Computed values

With DD-PBE0 on HSE06 geometries, we obtain for Y on Hf's site next to Zr on Hf's site in HfO2 in Pca21 (charge +1, spin 1, about C1 symmetry) (remark: the electron may be partly the host's own) a total net spin on hafnium atoms of -0.07 electrons, a total net spin on oxygen atoms of 2.07 electrons, a total net spin on yttrium atoms of 0.00 electrons and a total net spin on zirconium atoms of 0.00 electrons.
Calculations on Hf<sub>Mg</sub> in rock-salt magnesium monoxide (charge 0, spin 1, approx. C2h) with r2SCAN on HSE06 geometries yield a total net spin on hafnium atoms of 1.07 electrons, a total net spin on magnesium atoms of 0.31 electrons and a total net spin on oxygen atoms of 0.63 electrons.
With r2SCAN on HSE06 geometries, we obtain for Sr<sub>Hf</sub> in hafnium zirconate in Pc (polar o-phase, (001) planes stacked Hf/Zr/Hf/Zr, q = -1, spin state S = 1/2, local symmetry ~C1) (remark: this charge is never the stable one) a total net spin on hafnium atoms of -0.02 electrons, a total net spin on oxygen atoms of 1.00 electrons, a total net spin on strontium atoms of 0.02 electrons and a total net spin on zirconium atoms of -0.01 electrons.
With r2SCAN on HSE06 geometries, we obtain for Sc<sub>Hf</sub> in hafnium(IV) silicate in I4<sub>1</sub>/amd (q = +1, S = 1, approximate C1 symmetry) (remark: a lower, rearranged state exists) a total net spin on hafnium atoms of -0.03 electrons, a total net spin on oxygen atoms of 2.08 electrons, a total net spin on scandium atoms of -0.01 electrons and a total net spin on silicon atoms of -0.04 electrons.
With HSE06, we obtain for Ta<sub>Zr</sub>-Hf<sub>Zr</sub> in monoclinic zirconium(IV) oxide (charge state 0, total spin 1/2, approximate point group C1) a total net spin on hafnium atoms of 0.00 electrons, a total net spin on oxygen atoms of 0.24 electrons, a total net spin on tantalum atoms of 0.66 electrons and a total net spin on zirconium atoms of 0.10 electrons.
Calculations on v<sub>O</sub>-Hf<sub>La</sub> in hexagonal lanthanum sesquioxide (S = 1/2 center of charge 0 and roughly Cs symmetry, on the O site coordinated by 4 La at 2.39 Å on average) with HSE06 (remark: this charge is never the stable one) yield a total net spin on hafnium atoms of 0.07 electrons, a total net spin on lanthanum atoms of 0.55 electrons and a total net spin on oxygen atoms of 0.38 electrons.
Calculations on N<sub>O</sub>-Hf<sub>Y</sub> in bixbyite yttrium sesquioxide (S = 1/2 center of charge -1 and roughly C1 symmetry, on the Y site coordinated by 6 O at 2.28 Å on average) with HSE06 yield a total net spin on hafnium atoms of 0.00 electrons, a total net spin on nitrogen atoms of 0.00 electrons, a total net spin on oxygen atoms of 0.39 electrons and a total net spin on yttrium atoms of 0.60 electrons.